DFT results

Nb3TiC2Ge2 (P3m1), Zr substituting for Ti, 1 in 4
functional: PET-OMat-S (machine-learned potential)
substitution energy: 0.04 eV

CaPdIn4 (P21/m)
functional: r2SCAN
density of states within about 0.4 eV of the Fermi level: 0.337 states/eV per atom

tetragonal PrCoGe3 (I4mm)
functional: EV93
calculated band gap: 0.00 eV

CuO2Br (R-3m), (11-20) surface, 6.3 Å film
functional: MACE-MPA-0 (machine-learned potential)
surface energy: 0.24 J/m²